| formula | symmetry | method | result |
|---|---|---|---|
| Rb₂CaHf₃O₈ | R3m, No. 160 | r2SCAN | distance to the convex hull 66 meV atom⁻¹; cohesive energy per atom 6.46 eV/atom; crystallographic density Dx 5.79 g cm⁻³; ΔEf with SOC -3.218 eV/atom |
| benitoite-type BaTiGe₃O₉ | - | r2SCAN | distance to the convex hull 19 meV atom⁻¹; cohesive energy per atom 5.54 eV/atom; crystallographic density Dx 4.42 g cm⁻³ |